{"formula": "AlSb (110) surface, otherwise clean", "case": "reaction C2H5* → C2H5(g) (desorption of a radical) at a surface Al atom, a neighbouring Sb bears nothing, 1.61 nm² cell", "xc": "RPBE//r2SCAN+rVV10", "remark": "not checked against measurements", "energy cost of desorption [eV]": 1.15}
{"formula": "InP (110) surface, otherwise clean", "case": "reaction Al(CH3)2* → AlCH3* + CH3(g) (desorption of a radical) at a surface P atom, 1.47 nm² cell", "xc": "rev-vdW-DF2//r2SCAN+rVV10", "remark": "not checked against measurements", "energy cost of desorption [eV]": 2.78}